DFT results

crystal, method, result
H₃CH₂Si–OH bond insertion by AlH, CCSD(T) at the basis limit, insertion barrier relative to separated reactants 17.74 kJ/mol; reaction energy ΔE -153.85 kJ/mol
H₃Si–SiH₂Cl bond insertion by BF, "CCSD(T) (Psi4, basis: cc-pV(T+d)Z)", insertion barrier relative to separated reactants 94.76 kJ/mol
H₃Si–SiHCl₂ bond insertion by BF, "CCSD(T) (Psi4, basis: cc-pV(T+d)Z)", insertion barrier relative to separated reactants 96.78 kJ/mol
the insertion of SiH(OH) into H3Si-I, CCSD(T) at the basis limit, insertion barrier relative to separated reactants 10.86 kJ/mol; reaction energy ΔE -187.86 kJ/mol
H₃Sn–OH bond insertion by AlH, CCSD(T) at the basis limit, insertion barrier relative to separated reactants -42.78 kJ/mol; reaction energy ΔE -274.75 kJ/mol
H₃Si–SnH₃ bond insertion by AlCl, CCSD(T) at the basis limit, insertion barrier relative to separated reactants 85.88 kJ/mol; reaction energy ΔE -79.83 kJ/mol; singlet-triplet energy gap ΔE_ST of the attacker 290.86 kJ/mol
H₃Si–SeH bond insertion by SiH(SiH₃), MP2 (Psi4), insertion barrier relative to separated reactants -61.19 kJ/mol
H₃Si–SiH₃ bond insertion by SiH(OH), CCSD(T) at the basis limit, insertion barrier relative to separated reactants 36.83 kJ/mol; reaction energy ΔE -165.06 kJ/mol; singlet-triplet energy gap ΔE_ST of the attacker 169.08 kJ/mol